Calculated properties

1. Li$_2$ZrN$_2$ (P-3m1, #164), uniaxial strain ∥ [11-20]: +3%: HSE06@PBE theoretical lowest direct band-gap energy E$_{dir}$ 3.760 eV